compound, system, theory, remark, result
reaction Ru(Me-amd)2(CO)2* → Ru(CH3NC(CH3)NCH2)(Me-amd)(CO)2* + H* on Ru(10-15) precovered with 11.8 H per nm², "1.69 nm² cell, Me-amd: N,N'-dimethylacetamidinate", harmonic transition-state theory on rev-vdW-DF2, "this method missed its lab check on clean surfaces' barriers; any barrier to entering the layer is left out; may be too fast, as any rise to the separated fragments isn't counted", "common logarithm of the reaction probability per surface collision from the gas phase at 300 °C, layer blocking not included 0.0"
the reaction Rh(C2H4)2(acac)* → Rh(C2H4)2* + acac* on Rh(111) precovered with 5.7 NH per nm², "1.57 nm² cell, acac: acetylacetonate", harmonic transition-state theory on rev-vdW-DF2, "this method missed its lab check on clean surfaces' barriers; the barrier may be far too high, as the path may not begin at the reactant's lowest pose; any barrier to entering the layer is left out; may be too fast, as any rise to the separated fragments isn't counted", "common logarithm of the reaction probability per surface collision from the gas phase at 300 °C, layer blocking not included -5.1"
H loss from SiH2Cl2* to give SiHCl2* and H* on the Si-terminated (112) facet of tetragonal-phase WSi2 already carrying 8.0 Cl adatoms per nm², cell cross-section 1.24 nm^2, harmonic transition-state theory on r²SCAN+rVV10//rev-vdW-DF2, "the same calculation in rev-vdW-DF2 missed its lab check on clean surfaces' barriers; the layer has a lower arrangement that the search missed; the surface itself rearranges; counts from the reactant's rearranged layer; the top may be too high, as its layer is in a higher form than the reactant's; may include a further rebuilding of the surface", "common logarithm of the reaction probability per surface collision from the gas phase at 300 °C, layer blocking not included -21.6"
"bond-breaking step H2O* → OH* + H* on chlorine-precovered molybdenum (321), 7.2 Cl nm⁻²", cell cross-section 1.11 nm^2, harmonic transition-state theory on optB88-vdW//rev-vdW-DF2, the same calculation in rev-vdW-DF2 missed its lab check on clean surfaces' barriers; any barrier to entering the layer is left out, "common logarithm of the reaction probability per surface collision from the gas phase at 300 °C, layer blocking not included -0.1"
elementary step SiH2I2* → SiH2I* + I* on the Si termination of NbSi2(10-12) at 16.3 nm⁻² F precoverage, cell cross-section 1.53 nm^2, harmonic transition-state theory on rev-vdW-DF2, "this method missed its lab check on clean surfaces' barriers; the layer has a lower arrangement that the search missed; the surface itself rearranges; the layer rearranges into a higher form than its reference, and a lower one may exist; may include a further rebuilding of the surface; only an estimate, as no saddle converged", "common logarithm of the reaction probability per surface collision from the gas phase at 300 °C, layer blocking not included -21.1"
reaction Ni(CO)4* → Ni(CO)3* + CO* on Ni-terminated δ-Ni2Si(100) (axes b < a < c) precovered with 5.7 CH3 per nm², cell cross-section 1.05 nm^2, harmonic transition-state theory on RPBE//rev-vdW-DF2, "the layer rearranges into a higher form than its reference, and a lower one may exist; the saddle is mainly another motion than the bond's breaking; may be too fast, as any rise to the separated fragments isn't counted", "common logarithm of the reaction probability per surface collision from the gas phase at 300 °C, layer blocking not included -12.2"
"Rh(CH2CHCH2)(CO)2* scission to Rh(CH2CHCH)(CO)2* + H* on Si-terminated RhSi (011) (MnP structure type, axis convention b < a < c) precovered by 7.6 Cl nm⁻²", cell cross-section 1.58 nm^2, harmonic transition-state theory on RPBE//rev-vdW-DF2, "the layer rearranges into a higher form than its reference, and a lower one may exist; the barrier may be too low, as DFT didn't follow the whole path; may be too fast, as any rise to the separated fragments isn't counted", "common logarithm of the reaction probability per surface collision from the gas phase at 300 °C, layer blocking not included -31.0"
bond scission step Si2H6* → SiH3SiH2* + H* on the Ni/Si-terminated (111) facet of NiSi at an initial coverage of 6.9 Cl* per nm², cell cross-section 1.16 nm^2, harmonic transition-state theory on r²SCAN+rVV10//rev-vdW-DF2, the same calculation in rev-vdW-DF2 missed its lab check on clean surfaces' barriers; the surface itself rearranges; any barrier to entering the layer is left out, "common logarithm of the reaction probability per surface collision from the gas phase at 300 °C, layer blocking not included -0.1"
reaction TiCpCl3* → TiCpCl2* + Cl* on Al-terminated γ-TiAl(110) precovered with 6.6 H per nm², cell cross-section 1.37 nm^2, harmonic transition-state theory on optB88-vdW//rev-vdW-DF2, "the same calculation in rev-vdW-DF2 missed its lab check on clean surfaces' barriers; counts from the reactant's rearranged layer; the top may be too high, as its layer is in a higher form than the reactant's; may be too fast, as any rise to the separated fragments isn't counted", "common logarithm of the reaction probability per surface collision from the gas phase at 300 °C, layer blocking not included 0.0"
reaction Sc(acac)3* → Sc(acac)2* + acac* on Al/Sc-terminated Al3Sc(111) precovered with 10.3 Sc per nm², "2.03 nm² cell, acac: acetylacetonate", harmonic transition-state theory on RPBE//rev-vdW-DF2, "the saddle has no imaginary mode on a rigid slab; may be too fast, as any rise to the separated fragments isn't counted", reactive sticking coefficient at 300 °C (log10) 0.0
elementary step RuCl4* → RuCl3* + Cl* on RuAl(100) (Al termination) with C2H5 pre-adsorbed at 4.7 per nm², cell cross-section 1.07 nm^2, harmonic transition-state theory on rev-vdW-DF2, "this method missed its lab check on clean surfaces' barriers; the barrier may be too high, as the path starts above the reactants' lowest state; the layer rearranges into a higher form than its reference, and a lower one may exist; may be too fast, as any rise to the separated fragments isn't counted", "common logarithm of the reaction probability per surface collision from the gas phase at 300 °C, layer blocking not included 0.0"
reaction Ni(CH2CHCH2)(Cp)* → Ni(Cp)* + CH2CHCH2* on Si-terminated NiSi2(111) precovered with 5.2 CH2CHCH2 per nm², cell cross-section 1.15 nm^2, harmonic transition-state theory on rev-vdW-DF2, "this method missed its lab check on clean surfaces' barriers; the barrier may be too high, as the path starts above the reactants' lowest state; counts from the reactant's rearranged layer; the top may be too high, as its layer is in a higher form than the reactant's; the search may have missed a lower arrangement of the layer; the path may rise further; a lower path may have been missed; only an estimate, as no saddle converged; may be too fast, as any rise to the separated fragments isn't counted", "common logarithm of the reaction probability per surface collision from the gas phase at 300 °C, layer blocking not included -33.9"
the reaction Al(N(CH3)2)3* → Al(N(CH3)2)2* + N(CH3)2* on Al-terminated θ-CuAl2(001) precovered with 15.9 Al per nm², 1.83 nm² cell, harmonic transition-state theory on r²SCAN+rVV10//rev-vdW-DF2, "the same calculation in rev-vdW-DF2 missed its lab check on clean surfaces' barriers; the surface itself rearranges; may be too fast, as any rise to the separated fragments isn't counted", reactive sticking coefficient at 300 °C (log10) 0.0
splitting of surface-bound HI into hydrogen and iodine adatoms on the (111) face of iridium already carrying 2.9 PF3 per square nanometer, cell cross-section 1.03 nm^2, harmonic transition-state theory on RPBE//rev-vdW-DF2, any barrier to entering the layer is left out; the saddle is mainly another motion than the bond's breaking, "common logarithm of the reaction probability per surface collision from the gas phase at 300 °C, layer blocking not included -3.3"
elementary step MoF6* → MoF5* + F* on the Si termination of Mo3Si(110) at 7.4 nm⁻² Cl precoverage, cell cross-section 1.35 nm^2, harmonic transition-state theory on optB88-vdW//rev-vdW-DF2, "the same calculation in rev-vdW-DF2 missed its lab check on clean surfaces' barriers; the layer rearranges into a higher form than its reference, and a lower one may exist; any barrier to entering the layer is left out; may be too fast, as any rise to the separated fragments isn't counted", "common logarithm of the reaction probability per surface collision from the gas phase at 300 °C, layer blocking not included 0.0"
reaction SiH3N(CH3)2* → N(CH3)2* + SiH3* on Ru/Si-terminated CsCl-type RuSi(110) precovered with 2.1 tmm per nm², "0.97 nm² cell, tmm: trimethylenemethane", harmonic transition-state theory on r²SCAN+rVV10//rev-vdW-DF2, "the same calculation in rev-vdW-DF2 missed its lab check on clean surfaces' barriers; the layer rearranges into a higher form than its reference, and a lower one may exist; only an estimate, as no saddle converged; may be too fast, as any rise to the separated fragments isn't counted", "common logarithm of the reaction probability per surface collision from the gas phase at 300 °C, layer blocking not included -3.5"